Simulation summary

Ir<sub>2</sub>Se<sub>3</sub> [#60], under biaxial strain of +3% in the (001) plane, other dimensions fixed by PBEsol → average distance from each atom to its closest neighbor 2.492 angstrom, shortest Ir–X distance (X in the first shell) 2.473 angstrom, d<sub>max</sub> from Ir to its first coordination shell 2.564 angstrom
Co₂Ag₂In₃Al₃ [No. 6], (001) biaxial strain, ε_∥ = -4.5%, ε_⊥ = 0 by PBEsol → average distance from each atom to its closest neighbor 2.437 angstrom, shortest Al–X distance (X in the first shell) 2.302 angstrom, d<sub>max</sub> from Al to its first coordination shell 2.989 angstrom
NiPt [#166], +1.5% [0001]/[11-20] shear strain by PBE → average distance from each atom to its closest neighbor 2.625 angstrom, shortest Ni–X distance (X in the first shell) 2.625 angstrom, d<sub>max</sub> from Ni to its first coordination shell 2.714 angstrom
ordered Hf<sub>0.25</sub>Zr<sub>0.75</sub>O<sub>2</sub> [#38], +1.8% [001]/[010] shear strain by PBEsol → average distance from each atom to its closest neighbor 2.070 angstrom, shortest O–X distance (X in the first shell) 2.060 angstrom, d<sub>max</sub> from O to its first coordination shell 2.594 angstrom
Ga<sub>3</sub>P<sub>2</sub>As [#44], +2.4% uniaxial deformation along [001], cell otherwise fixed by PBE → average distance from each atom to its closest neighbor 2.418 angstrom, shortest P–X distance (X in the first shell) 2.405 angstrom, d<sub>max</sub> from P to its first coordination shell 2.417 angstrom
MgNiFe4O8 [R3m], +2.25% shear strain between [11-20] and [0001] by PBE → average distance from each atom to its closest neighbor 1.952 angstrom, shortest O–X distance (X in the first shell) 1.896 angstrom, d<sub>max</sub> from O to its first coordination shell 2.111 angstrom
4H-SiC [P63mc], +1.6% biaxial strain in the (11-20) plane, other dimensions held by PBEsol → average distance from each atom to its closest neighbor 1.903 angstrom, shortest Si–X distance (X in the first shell) 1.902 angstrom, d<sub>max</sub> from Si to its first coordination shell 1.925 angstrom
In<sub>3</sub>PAsBi [#6], lattice fixed to that of In<sub>3</sub>PAsSb by PBE → average distance from each atom to its closest neighbor 2.654 angstrom, mean distance d<sub>avg</sub> of the 4 nearest atoms from the Bi site 2.858 angstrom
Zr<sub>3</sub>SnS<sub>8</sub>, atomically thin sheet by PBE → average distance from each atom to its closest neighbor 2.582 angstrom, thickness between the outermost atoms 2.929 angstrom, length of lattice vector a 7.401 angstrom, mean distance d<sub>avg</sub> of the 6 nearest atoms from the Sn site 2.599 angstrom
CaPb<sub>2</sub>PSb [#156], lattice fixed to that of CaCd<sub>2</sub>PSb by PBEsol → average distance from each atom to its closest neighbor 2.862 angstrom, mean first-shell distance ⟨R⟩ for the Pb site 2.912 angstrom
Zr2Al [I4/mcm], +1% biaxial strain in the (001) plane, other dimensions held by r2SCAN → average distance from each atom to its closest neighbor 2.868 angstrom, shortest Zr–X distance (X in the first shell) 2.946 angstrom, d<sub>max</sub> from Zr to its first coordination shell 2.956 angstrom
PtS<sub>2</sub>, atomically thin sheet by r2SCAN → average distance from each atom to its closest neighbor 2.389 angstrom, thickness between the outermost atoms 2.483 angstrom, length of lattice vector a 3.536 angstrom, mean distance d<sub>avg</sub> of the 6 nearest atoms from the Pt site 2.389 angstrom
ordered CdS<sub>0.5</sub>Te<sub>0.5</sub> [#156], under biaxial strain of +1.5% in the (0001) plane, other dimensions fixed by PBEsol → average distance from each atom to its closest neighbor 2.615 angstrom, shortest Cd–X distance (X in the first shell) 2.531 angstrom, d<sub>max</sub> from Cd to its first coordination shell 2.825 angstrom
VCo3N [Pm-3m], +1.5% biaxial strain in the (001) plane, other dimensions held by PBE → average distance from each atom to its closest neighbor 2.045 angstrom, shortest N–X distance (X in the first shell) 1.875 angstrom, d<sub>max</sub> from N to its first coordination shell 1.903 angstrom
In2Ga2Se3Te, sheet, +1.5% biaxial strain in its plane by PBEsol → average distance from each atom to its closest neighbor 2.538 angstrom, thickness between the outermost atoms 5.255 angstrom, shortest Te–X distance (X in the first shell) 2.638 angstrom, d<sub>max</sub> from Te to its first coordination shell 2.803 angstrom
Ga<sub>3</sub>PAsSb [#156], lattice fixed to that of Al<sub>3</sub>PAsSb by PBE → average distance from each atom to its closest neighbor 2.471 angstrom, mean distance d<sub>avg</sub> of the 4 nearest atoms from the Ga site 2.524 angstrom